First-principles data

Ta2Nb2C3 [#12] by PBEsol+DMFT → theoretical band gap 0.00 eV